With HSEsol, we obtain for Sc2InN3 (Immm) a computed smallest direct gap of 2.805 eV. With LC-ωPBE, we obtain for L21 NbFe2Al (+2% biaxial strain in the (110) plane) a cell volume per atom of 12.5 Å^3/atom. Calculations on BeMg3SeTeS2 (Cm) (-1.6% uniaxial strain along [010]) with PET-OMat-S+D3(BJ) (machine-learned potential) yield a cell volume per atom of 23.0 Å^3/atom. Calculations on Ta2MoPd (P4/mmm) with PET-MAD-S 1.6 (machine-learned potential) (remark: without LO-TO splitting) yield a highest-frequency Γ mode without LO–TO splitting of 216 cm⁻¹. Calculations on AlB3N4 (P-4m2) (+2.4% biaxial strain in the (001) plane) with B1WC yield a computed smallest direct gap of 4.460 eV. With HSE06 hybrid DFT, we obtain for PdAg3Zn4 (P4/mmm) a lowest ω_opt(Γ) (< 0 if imaginary) of 60.93 cm⁻¹. With PET-OMAD-S (machine-learned potential), we obtain for SrNiF6 (R-3m) a lowest ω_opt(Γ) (< 0 if imaginary) of 38.75 cm⁻¹. Calculations on hexagonal MnCoGe with DFT (PBEsol) (remark: without LO-TO splitting) yield a highest-frequency Γ mode without LO–TO splitting of 301 cm⁻¹. With rVV10, we obtain for Ti3SSe3Te2 (P3m1) a formation energy of -1.00 eV per atom. Calculations on Mn2CoGa (F-43m) (+2.4% biaxial strain in the (001) plane) with DFT (PBEsol) (remark: doubtful; without LO-TO splitting) yield a highest-frequency Γ mode without LO–TO splitting of 281 cm⁻¹. With PET-OMat-S (machine-learned potential), we obtain for TiCu (Pmma) (remark: doubtful: it relaxed to a cell whose proportions differ from the given one's by over 8%) a K_0 of 122 GPa. With SevenNet-l3i5 (machine-learned potential), we obtain for ZnHgTe2 (P3m1) (+3% biaxial strain in the (11-20) plane) a lowest ω_opt(Γ) (< 0 if imaginary) of 20.78 cm⁻¹.